DFT results

Compound & Symmetry & Case & Theory & Remark & Result & experimental value \\
\hline
KCdClBr2 & P21/m, no. 11 & in the RbCdClBr2 lattice & r2SCAN+D3(BJ)-ATM & without LO-TO splitting & highest-frequency Γ mode without LO–TO splitting 242 cm^-1 & - \\
Sc2CoAl8 & P4/mmm & - & MACE-MPA-0 (machine-learned potential) & - & wavenumber of the lowest-lying optical phonon at the Brillouin zone centre (negative if imaginary) 131.1 cm^-1 & - \\
aluminum tungsten oxide Al2WO6 & P-31m, no. 162 & - & SCAN & - & electron effective mass 1.70 m_e & - \\
zinc oxide ZnO & P63mc, no. 186 & - & HSE06 & - & calculated VBM–CBM gap 2.4 eV & ZnO (hexagonal (C6v)): band gap = 3.44 eV (single crystal, direct) \\